DFT results

formula	space group	case	functional	substitution energy [eV]
Al₂H₃P₃O₉	P6₃/m, no. 176	point defect F_O (2-fold site), site fraction 1/18	SevenNet-0 (machine-learned potential)	1.51
TaAsCl	P6̄m2, no. 187	point defect Te_Cl, site fraction 1/8	PBE+D3(BJ)	0.84